{"formula": "amorphous InGaZnO4 of low density (5.53 g/cm³)", "case": "O atom (bonded to 1 In and 2 Ga; 3.08 Å from the defect) at interstitial H (charge +1; as a hydroxyl; nearest metals Zn at 2.5 Å, Ga at 2.5 Å, Zn at 2.5 Å, Ga at 2.7 Å and Zn at 3.0 Å)", "xc": "DFT (r2SCAN)", "remark": "not checked against measurements; a learned potential made the glass; without the cell's charged background, about 0.2 eV higher per unit of positive charge; with the core hole its sign may differ", "initial-state O 1s binding-energy shift (relative to its element's mean in the defect-free film) [eV]": 0.13, "initial-state O 1s binding-energy shift (relative to the same atom without the defect) [eV]": 0.07}